HfO2(100) (Pca2_1)/SrZn2As2(0001) (P-3m1) interface; r²SCAN+rVV10; W_sep 0.94 J/m²; shortest distance across the interface 1.99 angstrom; interface dipole potential step ΔV -0.65 eV
Immm Ti3B4(001) on P42/mnm ZnF2(110); r²SCAN+rVV10 with HSE06 band edges (remark: this method failed a lab check: a barrier's change between two metals on one substrate); n-SBH 1.40 eV; p-SBH 4.75 eV
In contact to α-Ga2O3(0001); r2SCAN; γ_int 0.83 J/m²
Mg_Ga at the interface of Al(001) with As-terminated GaAs(001), sheet concentration of 1.56×10¹⁴ atoms/cm²; HSE06 (remark: an idealized interface; the same calculation in r2SCAN failed its lab check on Si and Ge); Φ_Bn 1.24 eV; p-type Schottky barrier height 0.11 eV
Al2O3(01-12) (R-3c)/CdCN2(01-12) (R-3m) interface; r²SCAN+rVV10; W_sep 1.04 J/m²; shortest distance across the interface 1.98 angstrom; interface dipole potential step ΔV 1.00 eV
R-3m PdCoO2(01-12) on P212121 BaGeO3(001); r²SCAN+rVV10 with HSE06 band edges (remark: this method failed a lab check: a barrier's change between two metals on one substrate); n-SBH 2.01 eV; p-SBH 3.50 eV
Al0.9Ta0.1O1.6/InGaSb2 interface; r²SCAN with hybrid band edges (remark: a learned potential made the glass; this method failed its lab check); conduction band discontinuity ΔE_c (positive if higher in the insulator) 3.207 eV; valence band discontinuity ΔE_v (positive if higher in the semiconductor) 3.828 eV
Co dopant on the interfacial Ni site of the NiSi(101)/Si(111) contact, sheet concentration of 1.95×10¹⁴ atoms/cm²; HSE06 (remark: an idealized interface; the same calculation in r2SCAN failed its lab check); energy for Ni-site substitution in the second NiSi atomic layer with respect to the main interfacial site 0.00 eV; energy at the Ni site in bulk NiSi relative to the main interface site 0.17 eV
monolayer ZrSe2 contacted by TaC(100); r²SCAN+rVV10 with HSE06 band edges (remark: this method failed a lab check: a barrier's change between two contacts, against spectra); n-SBH 0.22 eV; p-SBH 0.822 eV
TaB2(10-11) (P6/mmm)/InAs(110) (F-43m) interface; r²SCAN+rVV10 (remark: this method failed a lab check: work of separation); W_sep 1.13 J/m²
crystalline MoYC2/ZrO2 interface; r²SCAN with HSE06 band edges (remark: a learned potential made the glass; doubtful); p-SBH 4.305 eV
CuAlTe2(001) (I-42d) covered by ZnSnSb2(100) (I-42d), fit 2; r²SCAN+rVV10 (remark: not checked against measurements); valence band discontinuity ΔE_v (positive if higher in the film) 0.12 eV; conduction band discontinuity ΔE_c (positive if higher in the film) -1.38 eV
ScNiBi(110) (F-43m)/KO(010) (Cmce) interface; r²SCAN+rVV10; W_sep 0.61 J/m²; shortest distance across the interface 2.00 angstrom; interface dipole potential step ΔV 3.33 eV
ZrO2(110) (P2_1/c)/Ir(100) (Fm-3m) interface; r²SCAN+rVV10 (remark: an idealized interface; this method failed its lab check); reciprocal of the relaxed-ion interface capacitance per unit area 0.2 m²/F; additional equivalent oxide thickness (EOT) including ionic relaxation 0.1 angstrom
ZrO2(110) (Fm-3m) (distorted by relaxation)/Au(110) (Fm-3m) interface; r²SCAN+rVV10 (remark: an idealized interface; this method failed its lab check); frozen-ion A/C of the interface 1.8 m²/F; ΔEOT in the optical (ion-clamped) limit 0.6 angstrom
Re(0001) on Sr-ended SrHfO3(101) (orthorhombic perovskite structure); r²SCAN+rVV10 (remark: this method failed a lab check: a work of adhesion's change between two substrates); W_sep 1.20 J/m²; work of adhesion W_ad (at most 2γ_metal) 1.20 J/m²; equilibrium wetting angle θ_eq 129 °